Within r2SCAN+U shifted to the HSE06 gap, Mo2Ni3O11Te (space group C2/m, no. 12) is found to have an absorption threshold for vertical transitions at α = 1 μm⁻¹ of 4.07 eV, a computed absorption onset relative to the band gap of 0.22 eV, an absorption threshold for vertical transitions at α = 10 μm⁻¹ of 4.37 eV, a direct optical absorption coefficient α at λ = 589 nm of 0.00 per μm and a maximum theoretical PV efficiency for a 0.5-micrometer-thick absorber (direct absorption only) of 0.0 %.